Simulation summary

At the DFT (r2SCAN) level, Dy4TcGa12 (Im-3m) (remark: 4f moments left out) shows a net spin moment of 0.00 Bohr magnetons per atom.
At the DFT (r2SCAN) level, NaTa3O8 (Ibam) shows a single-particle level of the hole polaron measured from the VBM of 1.79 eV, an EST(h⁺) of 0.47 eV and an energy level above the VBM of a hole self-trapped on O of 1.79 eV.